DFT results

amorphous Y2O3 on a GaAs substrate by r2SCAN with hybrid band edges, after melting in r2SCAN (remark: this method failed its lab check) -> electron barrier 1.444 eV, hole barrier 2.788 eV
ZrIr3 in contact with 3C-SiC(110) by r2SCAN with HSE06 band edges (remark: this method failed its lab check) -> electron barrier 0.81 eV, hole barrier 1.41 eV
CuNbO3(021) [C2/m] contacted by RuB2(100) [Pmmn] by r2SCAN+rVV10 with HSE06 band edges (remark: this method failed a lab check: a barrier's change between two metals on one substrate) -> electron barrier 0.61 eV, hole barrier 1.63 eV
LaAlO3(110) [Pm-3m] contacted by Hf(0001) [P63/mmc] by r2SCAN+rVV10 with HSE06 band edges (remark: this method failed a lab check: a barrier's change between two metals on one substrate) -> electron barrier 0.32 eV, hole barrier 4.55 eV
LiNbO3(11−20)/Al3Sc(111) interface by r2SCAN+rVV10 with HSE06 band edges -> electron barrier 0.64 eV
P213 PtAl(100) on Fm-3m MgO(100) by r2SCAN+rVV10 with HSE06 band edges (remark: this method failed a lab check: a barrier's change between two metals on one substrate) -> electron barrier 3.21 eV, hole barrier 3.48 eV
magnesium impurity on the gallium site at the ErAs(001)-on-GaAs(001) interface, arsenic-terminated, 1.56×10¹⁴/cm² by r²SCAN (remark: the Fermi level reaches a band edge; an idealized interface; this method failed its lab check on Si and Ge) -> electron barrier 0.98 eV, hole barrier -0.02 eV
FeGa3(111) [P42/mnm] contacted by YCu5(0001) [P6/mmm] by r2SCAN+rVV10 with HSE06 band edges (remark: this method failed a lab check: a barrier's change between two metals on one substrate) -> electron barrier 0.33 eV, hole barrier 0.59 eV
α-FeSi2 in contact with CdSe(0001) by r2SCAN with HSE06 band edges (remark: this method failed a lab check: a barrier's change between two contacts on one III–V crystal; this method failed a lab check: a barrier's change between two nitrides or other such compounds on Si or Ge) -> electron barrier -0.28 eV, hole barrier 1.70 eV
Au5Sn in contact with diamond(100) by r2SCAN with HSE06 band edges (remark: this method failed its lab check) -> electron barrier 4.64 eV, hole barrier 0.66 eV
the interface of CoSi2(110) on Si(110) by r²SCAN (remark: an idealized interface; this method failed its lab check) -> electron barrier 0.33 eV, hole barrier 0.45 eV
ScPO4(100) [I41/amd] contacted by Zr3AlN(001) [Cmcm] by r2SCAN+rVV10 with HSE06 band edges (remark: this method failed a lab check: a barrier's change between two metals on one substrate) -> electron barrier 1.63 eV, hole barrier 5.08 eV
WP2 on β-Ga2O3(001) by r2SCAN with HSE06 band edges (remark: this method failed its lab check) -> electron barrier 0.61 eV, hole barrier 3.58 eV
Zr2N2S(0001) [P63/mmc] contacted by Ti3Al(0001) [P63/mmc] by r2SCAN+rVV10 with HSE06 band edges (remark: this method failed a lab check: a barrier's change between two metals on one substrate) -> electron barrier -0.22 eV, hole barrier 1.65 eV
TaC in contact with SiGe(110) by r2SCAN with HSE06 band edges (remark: this method failed its lab check) -> electron barrier 0.62 eV, hole barrier 0.42 eV
P4/mmm FePt(001) on P-4m2 Ga2AsP(001) [zincblende (100)] by r2SCAN+rVV10 with HSE06 band edges (remark: this method failed a lab check: a barrier's change between two metals on one substrate) -> electron barrier 1.40 eV, hole barrier 0.36 eV
AlP(110) [F-43m] contacted by TiRu(110) [Pm-3m] by r2SCAN+rVV10 with HSE06 band edges (remark: this method failed a lab check: a barrier's change between two metals on one substrate) -> electron barrier 0.56 eV, hole barrier 1.70 eV
the interface of TiSi(010) on Si(110) by HSE06 (remark: an idealized interface; the same calculation in r2SCAN failed its lab check) -> electron barrier 0.42 eV, hole barrier 0.73 eV
NiGe in contact with β-Ga2O3(001) by r2SCAN with HSE06 band edges (remark: this method failed its lab check) -> electron barrier 0.50 eV, hole barrier 3.68 eV
LaOs2 on AlGaN2(0001) by r2SCAN with HSE06 band edges (remark: this method failed its lab check) -> electron barrier 0.85 eV, hole barrier 3.34 eV
Sc2O3(110) [Ia-3] contacted by Au(110) [Fm-3m] by r2SCAN+rVV10 with HSE06 band edges (remark: this method failed a lab check: a barrier's change between two metals on one substrate) -> electron barrier 2.75 eV, hole barrier 2.94 eV
TaN in contact with BAs(110) by r2SCAN with HSE06 band edges (remark: this method failed a lab check: a barrier's change between two contacts on one III–V crystal; this method failed a lab check: a barrier's change between two nitrides or other such compounds on Si or Ge) -> electron barrier 1.68 eV, hole barrier 0.08 eV
P6/mmm YSi2(10-11) on I41/a AgTcO4(001) by r2SCAN+rVV10 with HSE06 band edges (remark: this method failed a lab check: a barrier's change between two metals on one substrate) -> electron barrier 0.20 eV, hole barrier 2.31 eV
R32 Ni3Se2(10-11) on Pa-3 PtP2(100) by r2SCAN+rVV10 with HSE06 band edges (remark: this method failed a lab check: a barrier's change between two metals on one substrate) -> electron barrier 1.02 eV, hole barrier 0.74 eV